First-principles data

- amorphous InGaZnO4 of low density (5.24 g/cm³), nearest metal to an H on metal at an O vacancy holding one H (charge +1): LAK on r2SCAN geometries (remark: such values missed their lab check, which had only other elements; a learned potential made the glass; some sites include a lasting rearrangement of the glass) 4-site mean of the magnitude of C_Q = eQV_zz/h for In-115 where the atom in question is In 249 MHz, ¹¹⁵In quadrupole coupling e²qQ/h (C_Q), smallest magnitude among 4 sites occupied by In 203 MHz, maximum magnitude of the ¹¹⁵In quadrupolar coupling constant C_Q over 4 In sites 312 MHz, 1σ scatter of absolute ¹¹⁵In C_Q values over 4 sites occupied by In 48 MHz